DFT results

Calculations on the mean spectrum of 8 random O atoms in amorphous oxide with a metal composition of In:Ga:Zn = 3:1:2 (undefected host, quenched structure no. 3, broadening width 1 eV, energies corrected to reproduce the experimental peak in ZnO) with LAK with a full core hole on r²SCAN geometries (remark: such values missed their lab check; a learned potential made the glass) yield an O K-edge onset energy (σ = 0.25 Mb) of 531.78 eV, an absorption-weighted mean photon energy ⟨E⟩ at the O K edge from 528 to 548 eV of 538.42 eV and a photon energy at the only peak of the oxygen K-edge X-ray absorption spectrum of 533.7 eV.
Calculations on the reaction O-H* + Ru(acac)3 → O-Ru(acac)2* + Hacac (Ru(acac)3 = tris(acetylacetonato)ruthenium) on model native oxide of Mo: a-MoO3, 4.1 OH nm⁻² (1.46 nm² periodic slab, gas held at 10 Pa) with transition-state theory on rev-vdW-DF2//r²SCAN+rVV10 (remark: this method missed its lab check on sticking probabilities; an upper limit; from a constrained structure, not a true saddle; one patch of a glass that a learned potential made; with estimated vibrations) yield a log10 of the reaction probability at 250 °C of -4.8.